## clean GaN(000-1) with a 2×2 Ga-adatom reconstruction, neutral O atom on N's site, 1.05 nm² cell
RPBE//r2SCAN+rVV10 results
remark: r2SCAN+rVV10 missed its lab check; the polar slab has an unscreened field; the reference has a trapped carrier, so it depends on that one's depth
segregation energy from the fifth atomic layer to the top atomic layer (a threefold site) (negative if favourable): -1.11 eV